[DFT (r2SCAN)] monoclinic SnGe₂Si₄C₃ in No. 8: mean atomic volume = 14.7 A^3/atom
[PET-OMAD-S+D3(BJ) (machine-learned potential)] monoclinic YInI₆ in No. 5, 2D form, 1 layer: formation enthalpy = -1.20 eV/atom